Computed values

| Crystal | Symmetry | Functional | Formation energy per atom [eV per atom] |
|---|---|---|---|
| Fe7Ni | #47 | PET-OMat-S (machine-learned potential) | 0.01 |